Computed values

[HSE06 hybrid DFT] Ti_Al + H near the interface of amorphous Al2O3 on amorphous InGaZnO4, 1.3 angstroms inside the Al2O3 (amorphous) from interface 1 (remark: one site in one model; one charge is only metastable; the passivant doesn't stay bonded at the defect; its depth differs with its charge; this method missed its lab check): transition level above valence band of amorphous InGaZnO4 (+2/+1) = 2.68 eV, transition level above valence band of amorphous InGaZnO4 (+1/0) = 4.55 eV
[ωB97X-D3(BJ)] product complex of the gas-phase ligand exchange MoO2(acac)2 + BH3 → MoH(O)2(acac) + BH2OC(CH3)(CHC(CH3)(O)), singlet; acac: acetylacetonate: entropy at 298 K and 1 bar relative to the separated reactants = -140.1 J/(mol K), Mo-H distance (additional bond between the two reactants) = 2.30 Å, Mo-H Mayer bond order (additional bond between the two reactants) = 0.14, total Hirshfeld charge on the first reactant's atoms = 0.22 e
[DFT-LDA] perovskite CaTiO3 with 1 Zn for Ti and 2 Nb for Ti in 8 formula units, lowest arrangement found, stress-free, space group P1, pseudocubic axes a ≤ b ≤ c (remark: the same calculation in PBEsol on the r2SCAN+rVV10 structure missed its lab check): optical permittivity along a = 5.85, optical permittivity along b = 5.87, optical permittivity along c = 5.77
[transition-state theory with Eckart tunneling on ωB97M-V//ωB97X-D3(BJ)] protonolysis reaction TaF5(g) + CH3CH2OH(g) → Ta(CH3CH2O)F4(g) + HF(g) (remark: this method missed its lab check on rates; overstated, as the saddle lies below the reactants): log10 of the reaction probability per collision (100 °C, high-pressure limit) = -3.4, log10 of the reaction probability per collision (200 °C, high-pressure limit) = -3.8, log10 of the reaction probability per collision (300 °C, high-pressure limit) = -4.1, log10 of the reaction probability per collision (400 °C, high-pressure limit) = -4.2